Simulation summary

A free-standing 2D crystal of ordered Ga0.5Al0.5Te was studied in r2SCAN, where its theoretical minimum direct band gap equals 2.771 eV.
ordered Sc0.75Al0.25N (No. 215) (under uniaxial strain of +1.5% in the [110] direction, other dimensions fixed) was studied in B3LYP, where its theoretical minimum direct band gap equals 4.050 eV.